{"compound": "Ag2HgGeSe3S", "space_group": "Cm", "system": "Se vacancy, site 2a at 0.68 0 0.22", "method": "HSE06 hybrid DFT", "remark": "further charges may be stable", "transition level ε(+2/0) measured from the VBM [eV]": 0.37, "transition level ε(+2/0) measured down from the CBM [eV]": 0.45}
{"compound": "ordered AgInTe₀.₅Se₁.₅", "space_group": "C2", "system": "Mg_In center", "method": "r²SCAN+rVV10 with HSE06 band edges", "transition level ε(0/-1) measured from the VBM [eV]": 0.05, "transition level ε(0/-1) measured down from the CBM [eV]": 0.88}